Crystal; Method; Remark; Result
rhombohedral Bi(01-12) grown on trigonal Ba5Nb4O15(0001); r2SCAN+rVV10; this method failed a lab check: work of separation; work of separation W_sep 0.390 J m⁻²
Fm-3m Ir2P(111) on P63mc ZnO(0001)B, fit 2; r2SCAN+rVV10; this method failed a lab check: work of separation; work of separation W_sep 1.81 J m⁻²
monoclinic HfZrO4(001) [ferroelectric hafnia (100)] grown on monoclinic HfS3(001); r2SCAN+rVV10; -; "work of separation W_sep 0.354 J m⁻²; smallest cross-interface atomic separation 3.04 Å; interface dipole (ID) 0.297 eV"
GaSe(0001) [P-6m2] grown on orthorhombic La3TaO7(110); r2SCAN+rVV10; -; "work of separation W_sep 0.295 J m⁻²; smallest cross-interface atomic separation 2.98 Å; interface dipole (ID) 0.210 eV"
cubic SrS(100) grown on rhombohedral KNdS2(10-14); r2SCAN+rVV10; -; "work of separation W_sep 1.06 J m⁻²; smallest cross-interface atomic separation 2.92 Å; interface dipole (ID) -0.239 eV"
tetragonal ZrO2(101) grown on hexagonal Sr3GaN3(0001); r2SCAN+rVV10; -; "work of separation W_sep 1.98 J m⁻²; smallest cross-interface atomic separation 2.09 Å; interface dipole (ID) 2.13 eV"
hexagonal BaAg5(11-21) grown on W(110) [Pm-3n]; r2SCAN+rVV10; -; "work of separation W_sep 2.69 J m⁻²; smallest cross-interface atomic separation 2.66 Å; contact potential difference -1.43 eV"
cubic SiGe(110) grown on cubic RbCl(110); r2SCAN+rVV10; -; "work of separation W_sep 0.280 J m⁻²; smallest cross-interface atomic separation 2.20 Å; interface dipole (ID) 2.24 eV"
orthorhombic Zn2SnO4(100) [spinel (110)] grown on cubic AlSb(110); r2SCAN+rVV10; -; "work of separation W_sep 1.75 J m⁻²; smallest cross-interface atomic separation 1.74 Å; interface dipole (ID) 0.292 eV"
tetragonal AgGaSe2(101) grown on orthorhombic Cs2Se3(110); r2SCAN+rVV10; -; "work of separation W_sep 0.386 J m⁻²; smallest cross-interface atomic separation 2.45 Å; interface dipole (ID) 1.26 eV"
cubic Nb(110) grown on tetragonal Cu2CdGeTe4(001); r2SCAN+rVV10; this method failed a lab check: work of separation; work of separation W_sep 2.41 J m⁻²
rhombohedral SrSn2As2(0001) grown on rhombohedral Ti5Al2C3(0001); r2SCAN+rVV10; -; "work of separation W_sep 1.90 J m⁻²; smallest cross-interface atomic separation 2.71 Å; contact potential difference -1.18 eV"
Pnma NiSi(111) on Pnma SnSe(100); r2SCAN+rVV10; this method failed a lab check: work of separation; work of separation W_sep 1.40 J m⁻²
R-3 ZnSnF6(01-12) on Pna21 LiB3O5(210); r2SCAN+rVV10; -; "work of separation W_sep 0.566 J m⁻²; smallest cross-interface atomic separation 1.53 Å; interface dipole (ID) 0.659 eV"
cubic TiN(100) grown on tetragonal LuPO4(110); r2SCAN+rVV10; this method failed a lab check: work of separation; work of separation W_sep 0.797 J m⁻²
orthorhombic Ti9Se2(010) grown on tetragonal BaHCl(001); r2SCAN+rVV10; this method failed a lab check: work of separation; work of separation W_sep 0.571 J m⁻²
hexagonal C(0001) grown on orthorhombic YF3(010); r2SCAN+rVV10; this method failed a lab check: work of separation; work of separation W_sep 0.272 J m⁻²
tetragonal BaTe3(100) grown on tetragonal BaTiO3(210), lattice match 2; r2SCAN+rVV10; -; "work of separation W_sep 0.682 J m⁻²; smallest cross-interface atomic separation 2.57 Å; interface dipole (ID) 1.21 eV"
rhombohedral RbLuS2(10-14) grown on orthorhombic CsPbBr3(010); r2SCAN+rVV10; -; "work of separation W_sep 0.576 J m⁻²; smallest cross-interface atomic separation 2.74 Å; interface dipole (ID) -0.907 eV"
cubic Cu3NbS4(110) grown on cubic CdTe(110); r2SCAN+rVV10; -; "work of separation W_sep 0.500 J m⁻²; smallest cross-interface atomic separation 2.48 Å; interface dipole (ID) 0.436 eV"
Fm-3m Au(111) on P63mc MgTe(10-10); r2SCAN+rVV10; this method failed a lab check: work of separation; work of separation W_sep 0.969 J m⁻²
cubic Au(111) grown on cubic PaN(100); r2SCAN+rVV10; -; "work of separation W_sep 2.72 J m⁻²; smallest cross-interface atomic separation 3.00 Å; contact potential difference 2.61 eV"
tetragonal Sn(110) grown on cubic ThN(111); r2SCAN+rVV10; -; "work of separation W_sep 2.39 J m⁻²; smallest cross-interface atomic separation 3.16 Å; contact potential difference 0.853 eV"
cubic RuAl(110) grown on tetragonal MoO2(100), lattice match 3; r2SCAN+rVV10; -; "work of separation W_sep 2.35 J m⁻²; smallest cross-interface atomic separation 1.87 Å; contact potential difference -1.51 eV"